First-principles data

Ag2Ca2SeTeF2 in P4mm by LDA (remark: doubtful) => hole effective mass (harmonic mean over directions) 0.705 m0
GaBiAg2O4 in P-3m1 by r2SCAN => hole effective mass (harmonic mean over directions) 1.767 m0
ordered SrBr0.75Cl1.25 in Pm by r2SCAN (remark: doubtful) => hole effective mass (harmonic mean over directions) 1.880 m0
Sn2SiN4 in P21/m by r2SCAN => hole effective mass (harmonic mean over directions) 1.653 m0, highest zone-center phonon frequency of the computed cell 955.3 cm-1, mixing energy relative to Si3N4 and Sn3N4 in the P63/m structure 88.34 meV/atom
Zr2Pd2AlSb in I-42d by PBEsol => hole effective mass (harmonic mean over directions) 0.549 m0, G_VRH 59.26 GPa, Young's modulus (Voigt–Reuss–Hill average) 154.5 GPa, elastic stiffness coefficient c11 198.8 GPa, elastic stiffness coefficient c12 99.01 GPa
AlGa2YN4 in Pmm2 by rVV10 => hole effective mass (harmonic mean over directions) 2.220 m0
Mg2Cd3ZnSe6 in C222 by r2SCAN => hole effective mass (harmonic mean over directions) 0.368 m0
ordered Mg0.5Zn0.5Se in R-3m by WC (remark: doubtful: the gap is so narrow that the bands may be inverted) => hole effective mass (harmonic mean over directions) 0.551 m0
ZnMg2BeTe4 in P-42m by r2SCAN => hole effective mass (harmonic mean over directions) 0.385 m0, highest zone-center phonon frequency of the computed cell 396.8 cm-1, mixing energy relative to BeZn3Te4 and BeMg3Te4 in the P-43m structure 11.88 meV/atom
Ag3Cs3Sb2 in R-3m by r2SCAN+D3(BJ)-ATM+SOC => hole effective mass (harmonic mean over directions) 0.812 m0
Bi2SO6 in C2/c by r2SCAN+D3(BJ) => hole effective mass (harmonic mean over directions) 1.332 m0
PoGa2Se4 in I4/m by r2SCAN+D3(BJ) => hole effective mass (harmonic mean over directions) 0.762 m0
GaKSSe in C2/m by SCAN+rVV10 (remark: doubtful) => hole effective mass (harmonic mean over directions) 0.477 m0
PtZrS2Se2 in C2/m by r2SCAN+rVV10 (remark: doubtful: the gap is so narrow that the bands may be inverted) => hole effective mass (harmonic mean over directions) 0.299 m0
As2TeSeCl2 in P-1 by r2SCAN+D3(BJ) => hole effective mass (harmonic mean over directions) 0.777 m0, G_VRH 7.38 GPa, Young's modulus (Voigt–Reuss–Hill average) 19.42 GPa, highest zone-center phonon frequency of the computed cell 257.7 cm-1, Poisson's ratio (Voigt–Reuss–Hill average) 0.316
CoLi3O4 in Cmmm by HISS (remark: not the ground state; doubtful) => hole effective mass (harmonic mean over directions) 1.990 m0